Computed values

Compound; Space group; System; Theory; Remark; Result
AlZnV₂; #123; -; PBE; -; volume 14.0 Å^3/atom
ZrFe6Si3Ge3; P3m1; -; LDA; "not the ground state; doubtful: it includes the strain energy of another functional's geometry"; formation enthalpy -0.50 eV atom⁻¹
HgMgSeTe (11-20) surface; #160; film thickness 8.9 Å; HSE06@PBE; -; EA 3.77 eV
BiYbSb (010) surface; #38; film thickness 9.1 Å; PBE; -; "mean distance to the closest neighbouring atom 3.133 angstrom; geometric slab thickness excluding atomic radii 7.295 angstrom; closest atom–atom distance 3.025 angstrom"